DFT results

Sn8Si(SCN)7NSF8 (Cm) was studied in HSE06+D3, where its computed energy band gap equals 2.5 eV.

Within r2SCAN0, Ca16Zr15GeO48 (P-1) is found to have a computed energy band gap of 6.9 eV.